Simulation summary

| compound | theory | remark | distance to the nearest Ru atom (at the easiest hop's saddle) [Å] | height above the clean surface's outermost atom (at the easiest hop's saddle) [Å] | Bader charge (at the easiest hop's saddle) [e] | magnitude of its Hirshfeld spin moment (at the easiest hop's saddle) [μB] |
|---|---|---|---|---|---|---|
| isolated Mo adatom on 2 ML of pseudomorphic Ru on Pt(111) | r2SCAN+rVV10 | the added element's arrangement is assumed | 2.27 | 1.52 | 0.51 | 0.00 |
| a single Pt adatom on Ru(0001) under 1.5% of biaxial tension | r2SCAN+rVV10 | - | 2.48 | 2.00 | -0.41 | 0.00 |